Calculated properties

La2MnRh4As3 (No. 115) by r2SCAN -> ⟨q_Bader⟩(La) 1.57 e, ⟨q_Bader⟩(Mn) 0.67 e, ⟨q_Bader⟩(Rh) -0.64 e, ⟨q_Bader⟩(As) -0.42 e